| crystal | case | functional | remark | Bader atomic charge q(Ni) in the electronic ground state [e] | q_Bader(Ni) with the core hole (hole charge included) [e] |
|---|---|---|---|---|---|
| clean (010)-oriented NiSi surface (Pnma convention, b shorter than a and c) | surface Ni atom (bonded to 4 Si, and to 2 C of the adsorbate; 0.2 Å above the adsorbate-free surface's top heavy atom) beside intact adsorbed pyridine, adsorbate coverage of 0.89 per nm² | r²SCAN on r²SCAN+rVV10 geometries | the thin slab distorts; the surface is metastable, as it has a lower form | -0.30 | 0.03 |
| bare NiAl(110) | surface Ni atom (bonded to 6 Al and 4 Ni, and to Mo of the adsorbate; 0.3 Å below the adsorbate-free surface's top heavy atom) beside intact adsorbed MoO2Cl2, coverage 1.08 per nm² | r²SCAN on r²SCAN+rVV10 geometries | - | -1.88 | -1.25 |